First-principles data

Within DFT-PBEsol, CrFeSTe (No. 156) is found to have a formation energy of -0.1 eV per atom.

Within MACE-MPA-0 (machine-learned potential), HfZrGe₂O₈ (No. 115) is found to have a formation energy of -2.5 eV per atom.

In the lab, Ge3N4 (phase not stated) shows a formation enthalpy of -65.3 kJ/mol (298 K). Within PET-OMat-S (machine-learned potential), alpha-trigermanium tetranitride is found to have a formation energy of -0.1 eV per atom.

Within PET-OMat-S (machine-learned potential), Cs3Sb2I9 (P-3m1) is found to have a formation energy of -1.0 eV per atom.

Dy2Ni2Sn (P4/mbm) was studied in DFT-PBE, where its formation energy equals -0.6 eV per atom.

Ag₂AsO₃F (No. 15) was studied in DFT-r2SCAN (remark: doubtful: it includes the strain energy of another functional's geometry), where its formation energy equals -1.0 eV per atom.

MoVSi₂ (No. 65) was studied in DFT-PBEsol (remark: doubtful: it includes the strain energy of another functional's geometry), where its formation energy equals -0.2 eV per atom.

Within PBE+U, GdMn4P12 (Im-3) is found to have a formation energy of -0.5 eV per atom.